Relaxed structures from a DFT study of the aqueous cleavage of the Si-Cl bond of Si(SiH3)3-Cl (a cluster model of silicon after a halogen's etch) by water; 4 further explicit waters

They can include metastable forms and fragments. Learned potentials proposed many of the starting structures.

The reactants' complex (1 Cl, 19 H, 5 O and 4 Si atoms, singlet), relaxed in B3LYP-D4 in a continuum of water:
29
pbc="F F F"
Si 0.042 1.751 -1.16
Si -1.978 1.216 -0.092
Si -1.973 1.46 2.243
Si -3.202 -0.608 -0.918
Cl -3.212 2.852 -0.818
O 2.924 -1.344 -1.932
O -0.409 -0.88 0.857
O 1.805 -0.122 2.186
O 0.265 -1.845 -1.605
O 3.847 -0.251 0.392
H 0.309 3.194 -0.916
H -0.112 1.548 -2.625
H 1.198 0.964 -0.676
H -2.499 0.236 2.9
H -0.594 1.716 2.733
H -2.831 2.61 2.636
H -2.786 -1.907 -0.338
H -3.063 -0.666 -2.397
H -4.635 -0.378 -0.594
H 1.955 -1.531 -1.841
H 2.988 -0.699 -2.653
H -0.863 -1.533 1.411
H 0.409 -0.618 1.363
H 2.565 -0.15 1.548
H 1.695 0.814 2.412
H 0.031 -2.783 -1.664
H 0.02 -1.572 -0.686
H 4.575 -0.817 0.688
H 3.528 -0.657 -0.455

The products' complex (1 Cl, 19 H, 5 O and 4 Si atoms, singlet), relaxed in B3LYP-D4 in a continuum of water:
29
pbc="F F F"
Si 1.763 -1.736 2.792
Si 0.532 -1.397 0.815
Si -1.743 -1.122 1.357
Si 0.771 -3.231 -0.631
Cl 0.937 2.693 1.197
O 1.217 3.215 -1.888
O -2.024 2.541 0.11
O 1.14 -0.07 -0.031
O -2.044 1.008 -2.106
O 0.465 0.807 -2.377
H 1.627 -0.572 3.708
H 1.249 -2.947 3.484
H 3.206 -1.932 2.49
H -2.191 -2.318 2.12
H -1.961 0.085 2.198
H -2.579 -1.004 0.133
H 2.201 -3.466 -0.962
H 0.224 -4.445 0.029
H 0.023 -2.995 -1.895
H 0.795 1.775 -2.275
H 1.208 3.175 -0.9
H -2.594 2.235 0.832
H -1.118 2.569 0.497
H 2.135 3.416 -2.13
H 1.12 0.816 0.428
H -2.443 0.149 -1.897
H -2.1 1.539 -1.264
H 0.756 0.358 -1.515
H -0.575 0.854 -2.317

An intermediate (1 Cl, 19 H, 5 O and 4 Si atoms, singlet), relaxed in B3LYP-D4 in a continuum of water:
29
pbc="F F F"
Si -3.052 0.033 1.404
Si -1.548 0.768 -0.227
Si -1.512 3.047 -0.743
Si -0.927 -0.737 -1.906
Cl -3.747 0.861 -1.666
O 2.097 1.522 -0.4
O 2.132 -2.771 0.15
O 3.79 -0.581 -0.317
O -0.007 0.743 0.823
O 0.606 -1.461 2.008
H -2.355 -0.257 2.692
H -3.729 -1.215 0.972
H -4.077 1.073 1.675
H -2.727 3.721 -0.218
H -1.443 3.255 -2.212
H -0.327 3.721 -0.137
H -0.938 -0.082 -3.24
H 0.453 -1.259 -1.679
H -1.843 -1.907 -1.94
H 2.527 2.285 0.016
H 3.25 -1.385 -0.137
H 1.63 -2.966 -0.659
H 2.553 -3.609 0.398
H 4.416 -0.53 0.422
H 2.76 0.78 -0.357
H 0.853 1.077 0.37
H 0.222 -0.129 1.304
H 1.117 -2.011 1.365
H -0.177 -1.985 2.237
